amorphous InGaZnO4, O atom (bonded to 2 In, 1 Ga and 1 Zn; 3.22 Å from the defect) at an O vacancy with one H 2.4 Å away (charge -1; as H on metal; the missing O was bonded to 3 In and 1 Ga; the metals nearest to the vacant site are Ga at 1.4 Å, In at 1.9 Å, In at 2.1 Å, In at 2.5 Å and Ga at 3.4 Å) by r2SCAN (remark: such values missed their lab check; a learned potential made the glass; it may ionize in a larger cell; metals trap two of the electrons, and in HSE06 such forms are almost never as stable as charge +1) => quadrupole coupling C_Q of ¹⁷O 2.20 MHz, field-gradient asymmetry η 0.79
clean AlSb(110), reaction PH3(g) → PH2* + H* (dissociative adsorption; PH2 goes to the Al atom and H to the Sb atom) at two bonded surface atoms (bare Al and bare Sb), 1.61 nm² cell by ωB97M-V//r2SCAN+rVV10 (remark: not checked against measurements) => adsorption energy before reaction (negative if bound) -0.96 eV, reaction energy (from the separated reactants to the product) -0.20 eV, reaction energy (from the separated reactants to the product, at the best site found) -0.57 eV
acetylacetone (enol) adsorbed on bare amorphous HfO2, coverage 0.84 per nm², intact by HSE06-D3//r2SCAN+rVV10 (remark: not checked against measurements; one small patch, and a learned potential made the glass; at best metastable, as a reacted form is lower in r2SCAN+rVV10) => adsorption energy (negative if bound) -2.49 eV
gaseous Si(OMe)3(Me-amd), name: (N,N'-dimethylacetamidinato)trimethoxysilane by G0W0@ωB97X-D3(BJ)//ωB97X-D3(BJ) => binding energy of occupied level 13 (counted from the highest, with levels of like energy grouped) 14.3 eV, binding energy of occupied level 14 (counted from the highest, with levels of like energy grouped) 14.7 eV, binding energy of occupied level 15 (counted from the highest, with levels of like energy grouped) 14.8 eV, binding energy of occupied level 16 (counted from the highest, with levels of like energy grouped) 15.0 eV, binding energy of occupied level 17 (counted from the highest, with levels of like energy grouped) 15.3 eV, binding energy of occupied level 18 (counted from the highest, with levels of like energy grouped) 15.4 eV
α-cristobalite SiO2(101) with 4.9 single silanols per nm², reaction O-SiF3* + H2O → O-SiF2(OH)* + HF (co-reactant's ligand exchange; following O-H* + SiF4 → O-SiF3* + HF; the grafted Si is bonded to one O of the surface), 1.63 nm² cell by r2SCAN+rVV10 (remark: charges from the smooth valence density) => Bader charge of the reacting Si atom at the transition state 3.28 e, Bader charge of the reacting F atom at the transition state -0.80 e
Ru(0001) with a (2×2) O adlayer at quarter-monolayer coverage in hcp hollows, band of the C-H stretch of CH bonded to two C and Pt (the higher in wavenumber of 2 such; 3 modes per cell) at the reacting site after the step Pt(MeCp)Me3 → Pt(MeCp)Me2* + Me*, 1.0 nm² per periodic cell by PBEsol (remark: the product may have lower forms) => mean length of the stretching bonds 1.091 Å
non-passivated silicon(111)-(2×2) bearing adatoms and rest atoms, 1.53 nm² slab cell by HSE06//r2SCAN+rVV10 => highest occupied level of the slab's upper half (relative to vacuum) -5.21 eV, lowest unoccupied level of the slab's upper half (relative to vacuum) -4.15 eV
amorphous InZnO_x (In/Zn = 1/1), O atom (bonded to 2 In and 2 Zn; 3.08 Å from the defect) at an O vacancy (charge 0; the missing O was bonded to 1 In and 3 Zn; nearest metals In at 1.9 Å, Zn at 2.0 Å, Zn at 2.3 Å, Zn at 2.4 Å and In at 2.9 Å) by LAK on r2SCAN geometries (remark: such values missed their lab check; a learned potential made the glass; it may ionize in a larger cell) => quadrupole coupling C_Q of ¹⁷O 2.81 MHz
wurtzite GaN [P63mc], La on Ga's site, charge +1, 1 unpaired electron, no free-carrier scattering, 1e20 defects/cm³, averaged over directions by HSE06 (partly with r2SCAN force constants) + T-matrix and Boltzmann transport (remark: the same calculation in r2SCAN missed its lab check on dopants that give free carriers; the defect's scattering is probably a little low; leaves out scattering by the defect's spin or reorientation; rough, as its electronic state depends on the k-points) => lattice thermal conductivity at 200 K 96.6 W/(m K), lattice thermal conductivity at 400 K 62.2 W/(m K), lattice thermal conductivity at 600 K 48.0 W/(m K)
transition state of the gas-phase reaction Ru(cyclo[CHCHCHCHN])(EtCp) + Si(CH3)(OSiH3)3 → Ru(cyclo[CHCHCHCHN])(CH3) + Si(OSiH3)3(cyclo[C(CH2CH3)CHCHCHCH]), singlet path, step 1 of 2; second reactant: a molecular model of a methyl; surface modeled: a low-k organosilicate by ωB97X-D3(BJ) => Si-C distance (bond that the reaction forms) 3.35 Å, Si-C Mayer bond order (bond that the reaction forms) 0.00
m-zirconium dioxide, Ag_Zr defect, charge -2, spin 1/2, about C1 symmetry, nucleus: Zr with 7 O at 1.97 to 2.28 Å, 3.84 Å from the atom with the most spin by PBEsol on HSE06 geometries (remark: hardly checked against measurements for such a metal; the isotropic part is numerically unsure by about 3 MHz; the isotropic part lacks core polarization) => isotropic ⁹¹Zr hyperfine coupling a -5.03 MHz
O diffusion along the Σ9 (221)[1-10] symmetric tilt grain boundary in fcc Ir by r2SCAN (remark: this method missed its lab check) => energy of the substitutional O above the most stable state of O there 0.00 eV, energy of the interstitial O above the most stable state of O there 0.10 eV